Crystal; Space group; System; measured; Method; Remark; Specific surface energy [J m⁻²]
monoclinic IrPtSi₂(001); P2₁/m, no. 11; 18.1 Å thick; -; DFT-PBEsol; -; 2.16
Mg2Hg2S3Se; R3m; (11-20) surface, 4.2 Å film; -; PET-OMAD-S (machine-learned potential); -; 0.26
orthorhombic RuPt(100); Pmn2₁, no. 31; 4.1 Å thick; -; DFT-PBEsol; -; 2.80
wurtzite CdTe; P63mc; (10-10) surface, 7.9 Å film; -; PET-MAD-S 1.6 (machine-learned potential); -; 0.24
cubic Pd₂LiBi(110); Fm-3m, no. 225; 4.6 Å thick; -; SevenNet-l3i5 (machine-learned potential); -; 0.39
orthorhombic Cs₃BrI₂(100); Cmmm, no. 65; 12.6 Å thick; -; MACE-MPA-0+D3(BJ) (machine-learned potential); -; 0.23
orthorhombic Nb₃TiO₈(010); Cmmm, no. 65; 3.5 Å thick; -; DFT (r2SCAN); -; 1.23
tetragonal Ba₂S₃(110); I4₁md, no. 109; 6.5 Å thick; -; PBE+D3(BJ); doubtful: it includes the strain energy of another functional's geometry; 0.61
trigonal B₂AsSb(11-20); P3m1, no. 156; 7.1 Å thick; -; DFT-PBEsol; doubtful: it includes the strain energy of another functional's geometry; 1.11
cubic BP(110); -; 9.6 Å thick; -; DFT (r2SCAN); doubtful: it includes the strain energy of another functional's geometry; 2.10
Li3Ga2; R-3m; (0001) surface, 13.8 Å film; -; DFT-PBEsol; -; 1.89
monoclinic Ga₃PAsSb(010); Cm, no. 8; 6.2 Å thick; -; DFT-PBE; -; 0.57
hcp Co(0001); -; 4.0 Å thick; Co (β (HCP), P63/mmc): mean surface energy 2.1 J/m²; EAM (force field); -; 3.07
rhombohedral Au₄Al(10-11); R-3m, no. 166; 7.7 Å thick; -; EAM (force field); -; 1.07
rhombohedral Cd₅S₃SeTe(11-20); R3m, no. 160; 4.2 Å thick; -; DFT (r2SCAN); -; 0.30
orthorhombic W₃Mo(010); Cmmm, no. 65; 4.5 Å thick; -; EAM (force field); -; 2.46
rhombohedral Ge₂Si₃C₃Sn₂(11-20); R3m, no. 160; 3.6 Å thick; -; DFT (r2SCAN); doubtful: it includes the strain energy of another functional's geometry; 0.77
GaAl5N6; P31m; (10-10) surface, 4.7 Å film; -; DFT-PBEsol; -; 2.52
NiAs-type PtSn(10-10); -; 10.7 Å thick; -; PET-OMat-S (machine-learned potential); -; 0.77
alpha-LiAlO₂(11-20); -; 8.5 Å thick; -; revPBE; doubtful: it includes the strain energy of another functional's geometry; 2.06
wurtzite MgSe(11-20); -; 4.2 Å thick; -; optB88-vdW; doubtful: it includes the strain energy of another functional's geometry; 0.55
C49 TiSi₂(100); -; 7.0 Å thick; -; DFT-PBEsol; -; 2.22
antifluorite Li₂Se(111); -; 6.9 Å thick; -; PBEsol+D3(BJ); -; 0.68
orthorhombic HfTa₂Ge₆(001); C222, no. 21; 6.8 Å thick; -; SevenNet-l3i5 (machine-learned potential); -; 1.53